Computed values

We ran DFT-LDA on In2Al2S2TeSe (space group Pm) and found that its electron effective mass is 0.31 m_e.
We ran HISS on Li2AlInSe4 (space group I-4) and found that its electron effective mass is 0.28 m_e.
When Cs3RbAu2AsP (space group Pm) is calculated with GGA-PBEsol, the electron effective mass is 0.38 m_e.
When Mg4BeCdTe6 (space group Cm) is calculated with optPBE-vdW, the electron effective mass is 0.16 m_e.
When NaLiAu2F8 (space group C2/m) is calculated with TASK (remark: doubtful), the electron effective mass is 1.78 m_e.
When BaHfP2O8 (space group P-3m1) is calculated with rMGGAC, the electron effective mass is 0.80 m_e.
When MgCd2Zn3O6 (space group R3) is calculated with HISS, the electron effective mass is 0.29 m_e.
When LiCu2VSe2S2 (space group P2) is calculated with DFT-LDA (remark: doubtful), the electron effective mass is 1.53 m_e.
We ran HSE06+D3(BJ) on BiGaTe3 (space group Cmc21) (remark: doubtful) and found that its electron effective mass is 0.29 m_e.
When Ag2PdS2 (space group Cmc21) is calculated with r2SCAN meta-GGA, the electron effective mass is 0.24 m_e.
We ran MGGAC on GaAl5PAs5 (space group P3m1) and found that its electron effective mass is 0.36 m_e.
When Sc2Se3 (space group P21/m) is calculated with r2SCAN+D3(BJ)-ATM (remark: doubtful), the electron effective mass is 0.78 m_e.